Within r2SCAN+rVV10, an O vacancy near the interface of orthorhombic Hf₀.₅Zr₀.₅O₂(100) on amorphous SiO₂ (0.3 Å into the orthorhombic Hf0.5Zr0.5O2 from interface 2, total charge 0, reaction: the O vacancy + H2 → 2 H on its cations) (remark: one path at one site in one model; may include a change elsewhere in the stack; not checked against measurements) is found to have an energy of the initial state relative to the neutral site alone and H2 in the gas of -0.09 eV, an energy of the transition state relative to the neutral site alone and H2 in the gas of 0.84 eV and an energy of the final state relative to the neutral site alone and H2 in the gas of -0.54 eV.

Within r2SCAN+rVV10, a near-interfacial O vacancy in the am-Al₂O₃/SnO(001) heterostructure (2.7 Å into the SnO from interface 1, total charge 0, reaction: the O vacancy + H2 → 2 H on its cations) (remark: one path at one site in one model; not checked against measurements) is found to have an energy of the initial state relative to the neutral site alone and H2 in the gas of -0.06 eV, an energy of the transition state relative to the neutral site alone and H2 in the gas of 1.00 eV and an energy of the final state relative to the neutral site alone and H2 in the gas of 0.08 eV.